Computed values

v2-sregTM run on tetragonal Ta2WO6 (tantalum tungsten oxide) (space group P42/mnm, #136) finished: density of states within about 0.4 eV of the Fermi level = 0.312 states/eV per atom
DFT-LDA run on tetragonal Y-Rh-Bi compound Y4Rh3Bi8 (space group P-4m2, #115) finished: density of states within about 0.4 eV of the Fermi level = 0.641 states/eV per atom
r2SCAN+rVV10 run on Nb2W2STe7 (space group P3m1), neutral Te interstitial, 36-atom cell (remark: doubtful: the cell, or its vacuum, may be too small for this result) finished: density of states within about 0.4 eV of the Fermi level = 0.415 states/eV per atom
r²SCAN run on tetragonal Ti-Pd-Ag compound Ti2Pd3Ag (space group P4mm, #99), Cd atom occupying an Ag lattice site, sublattice concentration 1/4 finished: density of states within about 0.4 eV of the Fermi level = 0.491 states/eV per atom